1. AlLiP₂S₆ [C2/c, no. 15], at 600 K: r²SCAN+rVV10 median group velocity v_g of the heat carriers in the direction of maximum thermal conductivity 2.7 km/s, τ_median of heat carriers along the axis of largest κ 3.7 ps
2. β-AgVO3 [Cm], at 300 K: r²SCAN median v_g of heat-carrying phonons along the direction of lowest κ 1.7 km/s, median τ_ph (heat carriers, lowest-κ direction) 4.6 ps
3. CaO₃Sn₂ [Pnma, no. 62], at 600 K: r²SCAN+rVV10 median v_g of heat-carrying phonons along the direction of lowest κ 1.4 km/s, median τ_ph (heat carriers, lowest-κ direction) 30 ps
4. Ba2ZnAs2 [Cmc21], at 600 K: r²SCAN+rVV10 median v_g of heat-carrying phonons along the direction of lowest κ 1.4 km/s, median τ_ph (heat carriers, lowest-κ direction) 7.0 ps
5. AsGaGeSe [P3m1, no. 156], at 300 K: r²SCAN+rVV10 median group velocity v_g of the heat carriers in the direction of maximum thermal conductivity 1.9 km/s, τ_median of heat carriers along the axis of largest κ 40 ps
6. BiCu₂O₆P [Pnma, no. 62], at 600 K: r²SCAN median group velocity v_g of the heat carriers in the direction of maximum thermal conductivity 1.9 km/s, τ_median of heat carriers along the axis of largest κ 0.81 ps
7. B19 WIr [Pmma], at 300 K: r²SCAN median group velocity v_g of the heat carriers in the direction of maximum thermal conductivity 1.5 km/s, τ_median of heat carriers along the axis of largest κ 38 ps
8. S₃ScU [Cmcm, no. 63], at 300 K: r²SCAN median v_g of heat-carrying phonons along the direction of lowest κ 2.1 km/s, median τ_ph (heat carriers, lowest-κ direction) 43 ps